First-principles data

1. Al₅ZnFe₄ (#47): DFT (r2SCAN) Fe-3d N(E_F) per eV per Fe atom 0.55, Zn-3d N(E_F) per eV per Zn atom 0.017, Al-3p N(E_F) per eV per Al atom 0.13